DFT results

With DFT (PBEsol), we obtain for BaTaO₃ in Pm-3m a bulk elastic modulus of 196 GPa. With SevenNet-l3i5 (machine-learned potential), we obtain for In₂GaAlO₆ in R3 a bulk elastic modulus of 180 GPa.